DFT results

r²SCAN predicts that the dysprosium nickel boride DyNi₂B₂ (C2/c) has a D_calc of 8.38 g/cm³, a decomposition energy ΔEd (compound minus competing phases) of -29 meV atom⁻¹ and a Fermi-level density of states of 0.45 per eV per atom.